Crystal & Space group & Case & Method & Remark & Valence band maximum below the vacuum level [eV] \\
\hline
GaAlP2 & R3m & (11-20) surface, 11.7 Å film & WC & - & 5.36 \\
SnGeO$_4$(0 1 0) surface & Cmmm & 13.3-Å-thick slab & r²SCAN+rVV10 & - & 7.81 \\
SnZrSSe$_3$ & Cm & two-dimensional structure, 2-layer & LDA & doubtful & 6.10 \\
HgPSe$_3$ & C2/c & two-dimensional structure, 2-layer & r²SCAN+D3(BJ) & - & 6.02 \\
magnesium metasilicate (MgSiO$_3$) & C2/m & (0 0 1) surface, 22.1-Å-thick slab & LDA & - & 6.27 \\
Sn3SeS5 & R3 & sheet, 2 layers & LDA & doubtful & 6.71 \\
GST124 (GeSb$_2$Te$_4$) & - & two-dimensional structure & MS2 & - & 4.84 \\
GaAgSeTe(11$\bar{2}$0) surface & P3m1 & 5.8-Å-thick slab & PBEsol & doubtful: the cells may differ in a second way, such as a distortion that only some of them made, so their differences needn't come from the stated change & 5.35 \\
strontium nitride iodide (Sr$_2$NI) & R$\bar{3}$m & (11$\bar{2}$0) surface, 4.0-Å-thick slab & PBEsol & - & 2.92 \\
AlInAs$_2$(11$\bar{2}$0) surface & P3m1 & 6.2-Å-thick slab & PBEsol & - & 5.32 \\
Ga$_5$AsSb$_4$(1 0 0) surface & Imm2 & 6.5-Å-thick slab & WC & - & 4.64 \\
In$_2$Bi$_2$As$_3$Br$_3$ & - & two-dimensional structure & r2SCAN & doubtful & 5.65 \\
zinc-blende SnC & F-43m & (110) surface, 8.9 Å film, hydrogen-capped & r2SCAN & - & 4.67 \\
AlGa$_2$PAs$_2$(11$\bar{2}$0) surface & P3m1 & 10.0-Å-thick slab & SCAN & - & 5.43 \\
Sc2Sb2S3Te3 & Cm & sheet, 2 layers & PBE+D3(BJ) & doubtful & 4.98 \\
HgCdTe$_2$(11$\bar{2}$0) surface & R3m & 4.7-Å-thick slab & PBE & - & 5.24 \\
BiSb$_3$Se$_3$Te$_3$ & Pm & two-dimensional structure, 2-layer & PBE+D3(BJ) & doubtful & 4.65 \\
α-quartz GeO2 & P3121 & (0001) surface, 11.6 Å film & HSEsol & - & 9.76 \\
Ga$_2$NAs & - & (11$\bar{2}$0) slab, thickness: approx. 7 Å, indexing: ordered cell, substitution: P for outermost As & HSE06 & - & 5.48 \\
MoW$_2$S$_4$Se$_2$ & Cm & two-dimensional structure, 2-layer & optB86b-vdW & doubtful & 5.28 \\
rhombohedral chromium(III) chloride & - & two-dimensional structure, 2-layer & r²SCAN+rVV10 & - & 7.37 \\
GeSb$_2$STe$_3$ & R3m & two-dimensional structure, 1-layer slab & HSE06 & doubtful & 5.45 \\
orthorhombic zinc germanium nitride(1 0 0) surface & - & 10.9-Å-thick slab & HSE06@PBE & - & 6.49 \\
sodium telluride (Na$_2$Te) & - & (110) slab, thickness ~8 Å, Ag replacing the outermost Na atoms & HSE06@PBE & - & 5.78 \\